{"compound": "monoclinic As2Se3", "space_group": "P21/c", "system": "K_As center, Wyckoff site 4e with 3 Se neighbors at an average distance of 2.42 Å, chemical potentials set to those of the pure elements", "method": "rev-vdW-DF2 with HSE06 band edges", "remark": "not checked against measurements", "formation energy with Fermi level in mid gap [eV]": -1.04, "most stable charge with Fermi level in mid gap [e]": 0.00}
{"compound": "stibnite Sb2S3", "system": "Be_Sb center, substitutional on Wyckoff site 4c, surrounded by 6 sulfur atoms at a mean 2.84 Å, atoms taken from and returned to the pure elements", "method": "rev-vdW-DF2 with HSE06 band edges", "remark": "not checked against measurements", "formation energy with Fermi level in mid gap [eV]": -0.61, "most stable charge with Fermi level in mid gap [e]": -1}